First-principles data

Co$_3$Ba$_3$O$_8$ in P2$_1$/m by r²SCAN+U -> calculated band gap E$_g$ 1.16 eV
Ti$_3$In$_2$TeO$_{12}$ in P2 by r2SCAN -> calculated band gap E$_g$ 2.87 eV
Pd$_3$As$_5$Br$_{21}$ in P$\bar{1}$ by HSE06 -> calculated band gap E$_g$ 2.45 eV
scandium(III) sulfide (Sc$_2$S$_3$) in Fddd by DD-r²SCANH -> calculated band gap E$_g$ 2.23 eV [expt.: band gap 2.78 eV]